Computed values

Y₆RhZn intermetallic [C2/m], Zn-site Ga (GaZn), 1 out of 4 by r2SCAN+SOC (remark: doubtful: it includes the strain energy of another functional's geometry) => substitution energy E_sub -0.48 eV
Sr2Cu3InGe4 [P-4m2], Hg substituting for In, 1 in 4 by r2SCAN+SOC (remark: doubtful: it includes the strain energy of another functional's geometry) => substitution energy E_sub 0.32 eV
Ag6InAl [R-3], Pb substituting for In, 1 in 4 by GGA-PBEsol (remark: doubtful) => substitution energy E_sub 0.62 eV
hcp Ag [P63/mmc], Pd substituting for Ag, 1 in 36 by r2SCAN+SOC (remark: doubtful) => substitution energy E_sub -0.22 eV
Y₆AsN₂S₂ [C2/m], Y-site Ti (TiY) (site 1 of 2), 1 out of 24 by vdW-DF3-opt2 (remark: doubtful: it includes the strain energy of another functional's geometry) => substitution energy E_sub 1.52 eV
indium gallium aluminum telluride In₂GaAlTe₄ [I4̄2m], In-site Cd (CdIn), 1 out of 8 by r2SCAN+rVV10 (remark: doubtful: the cell's symmetry or starting geometry may have kept it from a lower structure) => substitution energy E_sub 0.68 eV
La2Rh3AuSb4 [C222], Ca substituting for La, 1 in 6 by r2SCAN+SOC (remark: doubtful: it includes the strain energy of another functional's geometry) => substitution energy E_sub 1.18 eV
Sc4Zn [I4/mmm], Li substituting for Zn, 1 in 5 by GGA-PBEsol => substitution energy E_sub 1.02 eV
iron boride FeB [Cmcm], Fe-site Sb (SbFe), 1 out of 12 by N12 (remark: doubtful: it includes the strain energy of another functional's geometry) => substitution energy E_sub 4.88 eV
Pb4SSe3 [Cmmm], I substituting for Se (site 1 of 2), 1 in 12 by MACE-MPA-0 (machine-learned potential) => substitution energy E_sub 0.31 eV
TaPtSe₂Te₂ [P3̄m1], Se-site Bi (BiSe), 1 out of 8 by MACE-MPA-0 (machine-learned potential) (remark: doubtful: it includes the strain energy of another functional's geometry) => substitution energy E_sub 0.33 eV
strontium lanthanum tin oxide SrLa₂SnO₆ [R3̄], Sr-site Ba (BaSr), 1 out of 4 by MS0 (remark: doubtful: it includes the strain energy of another functional's geometry) => substitution energy E_sub 0.77 eV
YCrO₄F [C2/m], O-site S (SO) (site 1 of 3), 1 out of 16 by r²SCAN => substitution energy E_sub 2.86 eV
FeAsO₄ [C2], Fe-site Mn (MnFe), 1 out of 4 by GGA-PBEsol => substitution energy E_sub -0.61 eV
CaLa₂Pd₃ intermetallic [P4/mmm], La-site Y (YLa), 1 out of 8 by GGA-PBEsol => substitution energy E_sub -0.30 eV
InGaSe2 [Pmm2], Cd substituting for Ga (site 2 of 2), 1 in 8 by r2SCAN+D3(BJ) => substitution energy E_sub 0.95 eV